Calculated properties

[HSE06] nickel cadmium fluoride NiCdF₆ (R3̄): calculated largest energy gap near the Fermi level = 3.783 eV, calculated E_gap (HOMO-LUMO) = 3.783 eV
[WC] L21 ScAg₂In, neutral In_Ag defect, 64-site supercell (remark: doubtful): density of electronic states g(E) within roughly 0.4 eV on either side of the Fermi level = 0.421 states/eV per atom
[r²SCAN] BaAg2O2 (I41/amd): median energy of optical transitions = 5.493 eV
[PBEsol] MnZn11Ga (Cm): net magnetization = 0.13 μB per atom
[optPBE-vdW] intermetallic FeCoNi (P4/mmm), (110) face, 3.5 Å thick (remark: doubtful: it includes the strain energy of another functional's geometry): surface energy σ = 2.38 J/m2
[HSEsol] hafnium tantalum selenide Hf₂TaSe₆ (R3̄), two-dimensional crystal, 4 layers thick: calculated E_gap = 0.00 eV
[PET-MAD-S 1.6 (machine-learned potential)] rocksalt NbC, Si_Nb defect, 1 in every 16 substituted: substitution energy E_sub = 3.22 eV
[r²SCAN] In2Al3As4Sb (Imm2): average volume per atom = 26.3 Å³ per atom
[PBEsol] TaNb5Mo6 (Immm), (001) surface, 13.5 Å film: work function Φ = 4.58 eV
[B3PW91] PuAl2 (Fd-3m), neutral Al vacancy, 24-atom cell (remark: doubtful): net spin magnetic moment per cell = 0.000 μ_B, max. atomic spin moment ms = 5.059 μ_B
[r²SCAN] zirconium titanium niobium nitride ZrTi₂NbN₄ (P4mm), Sn_Ti defect (site 1 of 2), 1 in every 8 substituted: density of electronic states g(E) within roughly 0.4 eV on either side of the Fermi level = 0.416 states/eV per atom
[r²SCAN] Mg4Pt2Ag (R-3m), (10-11) surface, 11.5 Å film: work function Φ = 3.48 eV